r2SCAN predicts that VWCu2 (#65) has a density ρ of 11.49 g/cm3, an average nearest-neighbor distance of 2.575 Å, a cell length a of 5.150 Å, a cell parameter along the b axis of 7.743 Å, a length of lattice vector c of 2.623 Å and an average nearest-neighbor distance at the 12-coordinate Cu site of 2.646 Å.
PBEsol gives In3ScAl2Sb6 (#25) a density ρ of 4.963 g/cm3, an average nearest-neighbor distance of 2.728 Å, a cell length a of 4.505 Å, a cell parameter along the b axis of 13.75 Å, a length of lattice vector c of 6.342 Å and an average nearest-neighbor distance at the 4-coordinate Sc site of 2.824 Å.
r2SCAN gives L10 MnNi (P4/mmm) a density ρ of 7.581 g/cm3, an average nearest-neighbor distance of 2.529 Å, a cell length a of 2.915 Å, a length of lattice vector c of 2.929 Å and an average nearest-neighbor distance at the 12-coordinate Mn site of 2.657 Å. In experiments on MnNi (P4/mmm), a = 2.6, c = 3.55 Å (L1_0, small primitive tetragonal cell).
r2SCAN+D3(BJ) predicts that I8BrCl3 (#1) has a density ρ of 4.108 g/cm3, an average nearest-neighbor distance of 2.659 Å, a cell length a of 7.225 Å, a cell parameter along the b axis of 7.302 Å, a length of lattice vector c of 9.587 Å and an average distance from Br to the nearest atom of 2.540 Å.
r2SCAN gives CdMnTe2 (#25) (remark: not the ground state) a density ρ of 5.211 g/cm3, an average nearest-neighbor distance of 2.781 Å, a cell length a of 4.576 Å, a cell parameter along the b axis of 4.576 Å, a length of lattice vector c of 19.29 Å and an average nearest-neighbor distance at the 4-coordinate Mn site of 2.757 Å.
r2SCAN gives defect chalcopyrite mercury gallium sulfide a density ρ of 4.857 g/cm3, an average nearest-neighbor distance of 2.327 Å, a cell length a of 5.586 Å, a length of lattice vector c of 10.26 Å and an average nearest-neighbor distance at the 4-coordinate Hg site of 2.564 Å. Experiment gives it a density of 5 g/cm³ (defect chalcopyrite) and a = 5.507, c = 10.23 Å (defect chalcopyrite, 298 K).
rVV10 gives ZrW2S2Se4 (C2) a density ρ of 7.088 g/cm3, an average nearest-neighbor distance of 2.496 Å, a cell length a of 5.904 Å, a cell parameter along the b axis of 10.72 Å, a length of lattice vector c of 6.208 Å and a β (conventional cell) of 90.75 deg.
r2SCAN predicts that In2Ga4NP4As (#1) has a density ρ of 4.865 g/cm3, an average nearest-neighbor distance of 2.232 Å, a cell length a of 6.652 Å, a cell parameter along the b axis of 6.670 Å, a length of lattice vector c of 7.430 Å and an average distance from In to the nearest atom of 2.232 Å.
r2SCAN predicts that RhIrNi2Al4 (#25) has a density ρ of 8.559 g/cm3, an average nearest-neighbor distance of 2.501 Å, a cell length a of 2.911 Å, a cell parameter along the b axis of 4.169 Å, a length of lattice vector c of 8.321 Å and an average nearest-neighbor distance at the 14-coordinate Rh site of 2.724 Å.
HSE06 predicts that CsKSe (#131) has a density ρ of 3.086 g/cm3, an average nearest-neighbor distance of 3.527 Å, a cell length a of 5.763 Å, a length of lattice vector c of 8.132 Å and an average nearest-neighbor distance at the 8-coordinate Se site of 3.527 Å.
r2SCAN gives Be3MgCd2Se6 (#5) a density ρ of 4.691 g/cm3, an average nearest-neighbor distance of 2.363 Å, a cell length a of 12.89 Å, a cell parameter along the b axis of 5.509 Å, a length of lattice vector c of 8.024 Å and a β (conventional cell) of 111.3 deg.
r2SCAN predicts that BaPd2Sb (#166) has a density ρ of 7.596 g/cm3, an average nearest-neighbor distance of 2.846 Å, a cell length a of 4.652 Å, a length of lattice vector c of 16.51 Å and an average nearest-neighbor distance at the 14-coordinate Ba site of 3.620 Å.
r2SCAN gives MgCu2SnSSe3 (Cm) a density ρ of 4.842 g/cm3, an average nearest-neighbor distance of 2.383 Å, a cell length a of 8.094 Å, a cell parameter along the b axis of 8.106 Å, a length of lattice vector c of 6.928 Å and a β (conventional cell) of 125.6 deg.
PBEsol gives CdLa2 (Cmcm) a density ρ of 7.017 g/cm3, an average nearest-neighbor distance of 3.305 Å, a cell length a of 3.807 Å, a cell parameter along the b axis of 17.26 Å, a length of lattice vector c of 5.620 Å and an average nearest-neighbor distance at the 12-coordinate Cd site of 3.497 Å.
r2SCAN gives KGaC2O6 (R-3) a density ρ of 3.201 g/cm3, an average nearest-neighbor distance of 1.495 Å, a cell length a of 4.748 Å, a length of lattice vector c of 18.24 Å and an average nearest-neighbor distance at the 6-coordinate Ga site of 1.972 Å.
r2SCAN predicts that silver thioaluminate (#160) has a density ρ of 4.490 g/cm3, an average nearest-neighbor distance of 2.406 Å, a cell length a of 3.513 Å, a length of lattice vector c of 20.65 Å and a min. NN distance for Ag of 2.408 Å. Experimentally, AgAlS2 (chalcopyrite, I-42d) has a density of 3.94 g/cm³.
r2SCAN predicts that Ba2MgRh (#160) has a density ρ of 4.143 g/cm3, an average nearest-neighbor distance of 3.047 Å, a cell length a of 4.611 Å, a length of lattice vector c of 26.24 Å and an average nearest-neighbor distance at the 3-coordinate Rh site of 2.662 Å.
r2SCAN gives yttrium monoaluminate (#11) a density ρ of 4.069 g/cm3, an average nearest-neighbor distance of 1.889 Å, a cell length a of 5.383 Å, a cell parameter along the b axis of 3.509 Å, a length of lattice vector c of 7.506 Å and a β (conventional cell) of 109.4 deg. As measured, YAlO3 (perovskite, Pnma) has a density of 5.35 g/cm³ (from unit-cell volume).
r2SCAN predicts that BaNi2Si (R-3m) has a density ρ of 5.973 g/cm3, an average nearest-neighbor distance of 2.548 Å, a cell length a of 4.035 Å, a length of lattice vector c of 16.73 Å and an average nearest-neighbor distance at the 6-coordinate Ni site of 2.391 Å.
HSE06+D3 gives Zn2P2Se5S (#1) a density ρ of 4.530 g/cm3, an average nearest-neighbor distance of 2.234 Å, a cell length a of 6.194 Å, a cell parameter along the b axis of 6.231 Å, a length of lattice vector c of 7.641 Å and an average distance from S to the nearest atom of 2.017 Å.
HSE06 predicts that Mg2CdZnTe4 (Pmm2) has a density ρ of 4.649 g/cm3, an average nearest-neighbor distance of 2.738 Å, a cell length a of 4.522 Å, a cell parameter along the b axis of 9.072 Å, a length of lattice vector c of 6.414 Å and a Cd–neighbour distance averaged over the 4 closest atoms of 2.836 Å.
r2SCAN gives La3O4Br (#123) a density ρ of 5.795 g/cm3, an average nearest-neighbor distance of 2.498 Å, a cell length a of 4.107 Å, a length of lattice vector c of 9.525 Å and a mean first-shell distance at the La site of 2.415 Å.
PBEsol gives Mg3CdHg2Te6 (#12) a density ρ of 5.292 g/cm3, an average nearest-neighbor distance of 2.709 Å, a cell length a of 7.827 Å, a cell parameter along the b axis of 13.45 Å, a length of lattice vector c of 8.432 Å and a β (conventional cell) of 107.1 deg.
r2SCAN predicts that Au4Ca4BiSb3 (P-43m) has a density ρ of 8.037 g/cm3, an average nearest-neighbor distance of 2.929 Å, a cell length a of 6.801 Å, a Bi–neighbour distance averaged over the 4 closest atoms of 2.992 Å and a Sb–neighbour distance averaged over the 4 closest atoms of 2.929 Å.